Computed values

Calculations on subsurface interstitial H under the Pt(111) surface (2.1 H atoms/nm², most stable site 2.15 to 4.3 Å deep) with rev-vdW-DF2 yield an absorption energy of H relative to ½ H2(g) (negative = exothermic) of 0.63 eV.
Calculations on the nearest metal to an H on metal at interstitial H (charge -1) in amorphous InGaZnO_x (In/Ga/Zn molar ratio 1/3/2) with LAK ΔSCF on r²SCAN geometries (remark: not checked against measurements; a learned potential made the glass; some sites include a lasting rearrangement of the glass; most sites probably have a lower form) yield a site-to-site variation (1σ) in the Ga 2p core-level shift across the 12 sites where the atom in question is Ga of 0.25 eV and a site-to-site variation (1σ) in the In 3d core-level shift across the 5 sites where the atom in question is In of 0.32 eV.
With LAK on r²SCAN geometries, we obtain for an O atom (bonded to 1 In and 3 Zn at 1.98 to 2.33 Å) in amorphous indium zinc oxide with an atomic In:Zn ratio of 1:3 (defect-free quenched configuration #5) (remark: such values missed their lab check; a learned potential made the glass) a ¹⁷O NMR quadrupolar coupling parameter C_Q of 2.57 MHz.
With r²SCAN with HSE06 band edges + a hydrogenic model with r²SCAN's band mass, we obtain for a Si-on-Ga substitution (SiGa) in GaAl3P4 (P-43m, No. 215) (ordered alloy) (remark: this method missed its lab check) a (0/+1) defect level above the top of the valence band of 2.16 eV and a (0/+1) defect level below the bottom of the conduction band of 0.15 eV.
Calculations on the band of the antisymmetric deformation of GeH3 bonded to Ge (mixed with the antisymmetric deformation of GeH3 bonded to Si; 2 modes per cell) at the reacting site after the step Ge2H6(g) → GeH3* + GeH3* (at the two atoms of one dimer (bare Si and bare Ge)) on otherwise H-covered Si(001)-2×1 (2.4 nm² cell) with r²SCAN+rVV10 (remark: the product may have lower forms) yield a harmonic vibrational frequency (intensity-weighted average) of 877 1/cm and a harmonic wavenumber ν̃ of the deuterated analogue (D instead of H) of 623 1/cm.
Calculations on an H atom (of a hydroxyl; nearest O at 0.979 and 2.08 Å; its O has Ga at 1.96 Å (which has 5 O), In at 2.18 Å (6 O), In at 2.60 Å (4 O)) at interstitial H (charge -1; as a hydroxyl; nearest metals Ga at 2.5 Å, In at 2.7 Å, Ga at 3.1 Å, In at 3.2 Å and Ga at 3.2 Å) in amorphous indium gallium oxide with an atomic In:Ga ratio of 1:2 with LAK on r²SCAN geometries (remark: such values missed their lab check, which had only other elements; a learned potential made the glass; the structure isn't a minimum in HSE06; metals trap two of the electrons, and in HSE06 such forms are almost never as stable as charge +1; includes a lasting rearrangement of the glass) yield a quadrupolar coupling C_Q(²H) of 0.255 MHz and a η (EFG) of 0.07.
Calculations on interstitial Li at the B core of the 90° Shockley partial in BAs (F-43m) (Burgers vector 1/6⟨112⟩, line along ⟨110⟩, glide plane (111), core structure: glide set, with the double-period reconstruction, one defect per 13.5 Å of line) with r²SCAN (remark: this method missed its lab check in Si; the clean dislocation would itself be charged; includes the potential of a charged line, which depends on the cell) yield an Eb to the dislocation (q = +1, Eb > 0 attractive) of 1.02 eV.
Calculations on the B-Si pair (BSi–SiHf) in HfSiO4 (I41/amd, No. 141) (charge 0, spin 1/2, about C1 symmetry, nucleus: Hf with 8 O at 2.00 to 2.49 Å, 2.49 Å from the atom with the most spin) with DD-PBE0 on HSE06 geometries (remark: a lower, rearranged state exists; the isotropic part lacks core polarization) yield an isotropic hyperfine coupling constant of ¹⁷⁷Hf of -12.6 MHz and a ¹⁷⁷Hf dipolar HFC A_dip (A∥ = A_iso + 2A_dip) of -0.59 MHz.